First-principles data

At the rev-vdW-DF2 level, CH2CO* → CH2* + CO* on Ru(10-11) (remark: not checked against measurements) shows a reaction energy E_rxn, non-interacting separate adsorbates of -0.52 eV.
At the optB88-vdW//rev-vdW-DF2 level, the reaction H2* + I* → HI* + H* on Mo(111) (remark: not checked against measurements) shows a reaction energy E_rxn, non-interacting separate adsorbates of 1.57 eV.